Simulation summary

Crystal, Symmetry, Case, Method, Remark, Result
ZrWAlC, P-3m1, -, DFT (PBEsol), -, incompressibility 170 GPa
CuAgCl2, P-4m2, -, DFT (PBEsol), -, lowest zone-center optical phonon frequency (negative if imaginary) 28.03 cm⁻¹
Li2PbSnCl6, "R3, no. 146", -, DFT (PBEsol), without LO-TO splitting, ω_max(Γ) 278 cm⁻¹
Na2Ni3Se4, "Fmmm, no. 69", -, hybrid DFT (HSE06), -, formation enthalpy -0.74 eV/atom
Ba2ScNaO4, "P4/mmm, no. 123", -, SCAN+rVV10, -, formation enthalpy -2.90 eV/atom
Sr2PdH4, I4/mmm, -, hybrid DFT (HSE06), -, theoretical lowest direct bandgap 1.902 eV
Cd4SnTe5, "R-3m, no. 166", in the unit cell of Pb4SnTe5, BLYP, -, "near-Fermi-level density of states (DOS, window half-width ≈ 0.2 eV) 0.284 states/eV per atom"
Sc5Y3N8, "P4mm, no. 99", -, hybrid DFT (HSE06), -, V/N 12.6 Å3/atom